Calculated properties

PBEsol on HSE06 geometries run on amorphous Al₂O₃/amorphous InGaZn₄O₇ heterostructure, model's only Zn atom bonded to three O in the amorphous InGaZn4O7 in a stack (remark: atoms' shifts narrowly missed their lab check; one small model of the interface) finished: initial-state Zn 2p core-level shift relative to the mean line inside amorphous InGaZn₄O₇ = 0.87 eV